DFT results

Compound, Theory, Remark, Result
"crystal of CuGaSe2 grown at anion share 1, copper share 1 and a temperature of 650 °C, with zinc doping of 10^20.7 per cm³", VASP (PBEsol), a lower limit, log₁₀ solid solubility (cm⁻³) 21.50
"GaSe:Cd,Te ([Cd] = 10^17.3 cm⁻³, [Te] = 10^20.7 cm⁻³) grown at 900 °C with anion share 0.8", HSE06 defect and phase energies in mass-action equilibrium, -, log₁₀ solid solubility (cm⁻³) 17.74; supersaturation (μ − μ_sat) -0.112 eV